First-principles data

Q: What does r²SCAN give for Re on Ti's site at the I2 stacking fault on (0001) in hexagonal Ti in P6₃/mmc, hexagonal?
A: The nearest-neighbour distance of Re at the site closest to the fault plane is 2.818 Å, the dNN(Re) far from the fault is 2.642 Å and the relaxation volume far from the fault is -4.0 Å³.

Task: estimate the PBEsol result for Re on Mo's site at the 1/2⟨111⟩ edge dislocation in cubic Mo in Im-3m, cubic (1/2⟨111⟩(110) slip system, dislocation line along ⟨112⟩, one defect every 7.7 Å along the dislocation).
Answer: Re nearest-neighbour distance in bulk 2.71 Å and Löwdin atomic charge on Re (bulk) 0.18 e

Q: What does RPBE give for Re on Co's site at the basal ⟨a⟩ edge dislocation in Co in P63/mmc (Burgers vector 1/3⟨11-20⟩, line along ⟨1-100⟩, glide plane (0001), one defect per 8.7 Å of line)?
A: The dNN(Re) at the dislocation core is 2.51 Å, the Loewdin partial charge of the rhenium atom at the dislocation core is -0.13 e, the Hirshfeld magnetic moment of Re at the dislocation core is 0.40 μB, the distance of the lowest-energy site from the dislocation core centre is 5.4 Å and the excess Voronoi cell volume at its preferred segregation site in the solute-free core is 4.3 %.